crystal & symmetry & system & theory & remark & result \\
\hline
BaPdGeSi2 & I4mm & - & DFT (PBEsol) & - & softest optical mode frequency at q = 0 (negative if unstable) 111.8 cm^-1 \\
SrNiSiN & P4/nmm, tetragonal & - & DFT (r2SCAN) & - & DOS near EF (about ±0.4 eV) 0.344 states/eV per atom \\
alpha-SnS & Pnma, orthorhombic & substitutional Ni impurity at the Sn site, site fraction 1/16 & r2SCAN+rVV10 & doubtful: it includes the strain energy of another functional's geometry & energy of substitution 1.19 eV \\
KAg2SbSe4 (100) & I-42m, tetragonal & 7.0 Å thick film & DFT (r2SCAN) & - & CBM depth below vacuum 4.04 eV \\
Ta4Mo & I4/m & (100) surface, 7.3 Å film & PET-OMAD-S (machine-learned potential) & - & surface energy per unit area 3.13 J m⁻² \\
KSr2Nb3O9 & P-3m1, trigonal & substitutional Ca impurity at the Sr site, site fraction 1/4 & PET-OMat-S (machine-learned potential) & - & energy of substitution 0.38 eV \\
Na3InP2O8 & C2/m & neutral Na vacancy (6-fold site), 42-atom cell & DD-RSH-CAM & - & calculated widest band gap in the vicinity of the Fermi level 6.167 eV; calculated gap between the highest occupied and lowest unoccupied levels 0.478 eV; net magnetic moment of the simulation cell (spin only) 1 Bohr magnetons; maximum site-projected spin moment 0.310 Bohr magnetons \\
Hf3Mo2Pd & Cmmm, orthorhombic & neutral Hf monovacancy (14-fold site), 24-site supercell, all Δμ = 0 relative to the elemental phases & r2SCAN+D3(BJ)-ATM & - & formation energy E_f 4.36 eV \\
Mg4LaZn8 & C2/m, monoclinic & neutral Zn-on-Mg antisite (site 1 of 2), 26 atoms per supercell & vdW-DF2 & - & DOS near EF (about ±0.4 eV) 0.334 states/eV per atom \\
TaMo2Se6 & Cm, monoclinic & two-dimensional (2D) nanosheet, 1-layer-thick film & PET-MAD-S 1.6 (machine-learned potential) & doubtful: it includes the strain energy of another functional's geometry & formation energy from the elements -0.80 eV per atom \\
LaAl & Cmcm, orthorhombic & substitutional Sn impurity at the Al site (10-fold site), site fraction 1/16 & r2SCAN+SOC & doubtful: it includes the strain energy of another functional's geometry & energy of substitution -0.55 eV \\
Ru2IrSi3 (110) & P4/mmm, tetragonal & 10.4 Å thick film & DFT (PBEsol) & - & surface energy per unit area 1.16 J m⁻² \\
HgP2 & Pna21 & (100) surface, 4.9 Å film & DFT (PBEsol) & - & CBM depth below vacuum 3.68 eV \\
TaRhCoZn & F-43m, cubic & - & PBEsol+DMFT & - & highest long-lived on-site d-electron moment in the paramagnetic (PM) phase 0.487 Bohr magnetons; maximum instantaneous local moment of a d shell 1.472 Bohr magnetons \\
ordered Ga0.2Al0.8P0.4Sb0.6 (010) & Cm, monoclinic & 4.2 Å thick film & hybrid DFT (HSE06) & - & calculated electronic band gap 2.23 eV \\
CsCl-type PdIn & - & substitutional Si impurity at the In site, site fraction 1/16 & DFT (PBEsol) & - & DOS near EF (about ±0.4 eV) 0.349 states/eV per atom \\
ordered SnSi1.5Ge1.5C & I-4m2, tetragonal & - & DFT (PBEsol) & - & DOS near EF (about ±0.4 eV) 0.155 states/eV per atom \\
Sr5Au2Sn5 & C2/m & neutral Sr-on-Sn antisite (8-fold site), 36-atom cell & SOGGA11 & doubtful: a label or description may not fit the structure that was computed & DOS near EF (about ±0.4 eV) 0.474 states/eV per atom \\
In2S2Te & I4_1md, tetragonal & substitutional P impurity at the S site, site fraction 1/12 & DFT (PBEsol) & doubtful & net magnetic moment of the simulation cell (spin only) 0.333 Bohr magnetons; maximum site-projected spin moment 0.084 Bohr magnetons \\
TiTaNbRh & F-43m & - & GAM & - & calculated electronic band gap 0.00 eV \\
IrIn5 & I4/mcm & neutral In vacancy (9-fold site), 24-atom cell, Ir-rich & MACE-MPA-0 (machine-learned potential) & - & formation energy E_f 0.12 eV \\
Bi2Te3-type In2Te3 & - & substitutional Na impurity at the In site, site fraction 1/14 & rVV10 & - & energy of substitution -0.09 eV \\
HfSi2 & C2/c, monoclinic & substitutional Nb impurity at the Si site (next to 4 Hf and 4 Si), site fraction 1/20 & DFT (r2SCAN) & - & cell length a 3.768 Å; b lattice parameter 14.28 Å; length of lattice vector c 3.652 Å; mean dopant–neighbour distance over the 8 closest atoms 2.775 Å; relative change in volume per atom 1.183 % \\
ordered AgBr0.5Cl1.5 & Pm, monoclinic & two-dimensional (2D) nanosheet, thickness of 3 layers & DFT-LDA & doubtful & work function φ 6.96 eV \\
YAu4Zn3 & R-3m & (10-10) surface, 3.8 Å film & DFT (r2SCAN) & - & work function φ 4.34 eV \\
Fe6Co4PdNi & P2/m, monoclinic & neutral Co monovacancy (site 2 of 2), 24 atoms per supercell & hybrid DFT (HSE06) & - & net magnetic moment of the simulation cell (spin only) 53.6 Bohr magnetons; maximum site-projected spin moment 3.408 Bohr magnetons \\
Cs2H2SSe & P-1, triclinic & - & PBEsol+SOC & - & harmonic mean of the directional hole effective masses 0.974 m_0 \\
Fe2TlS2 (100) & I4/mmm, tetragonal & 5.4 Å thick film & BEEF-vdW & doubtful & net magnetic moment μ 0.38 μB per atom \\
ZrAuAl2 & Cmcm, orthorhombic & - & DFT (PBEsol) & - & DOS near EF (about ±0.2 eV) 0.644 states/eV per atom; VRH shear modulus G 52.47 GPa; aggregate Young's modulus Y (VRH) 138.8 GPa; VRH Poisson's ratio 0.323; polycrystalline longitudinal sound velocity 4.973 km s⁻¹; speed of sound (shear waves, polycrystal) 2.543 km s⁻¹ \\
Mg2ScPd & F-43m & (110) surface, 9.4 Å film & DFT (PBEsol) & - & surface energy per unit area 1.00 J m⁻² \\
Ag2ZnSiTe4 & I-4, tetragonal & substitutional Ga impurity at the Si site, site fraction 1/5 & DFT (PBEsol) & - & calculated widest band gap in the vicinity of the Fermi level 0.565 eV; calculated gap between the highest occupied and lowest unoccupied levels 0.000 eV \\
MgRh3In2 & P-3m1, trigonal & substitutional Zn impurity at the In site, site fraction 1/12 & DFT (r2SCAN) & - & cell length a 4.467 Å; length of lattice vector c 5.450 Å; mean dopant–neighbour distance over the 8 closest atoms 2.681 Å; relative change in volume per atom -1.101 % \\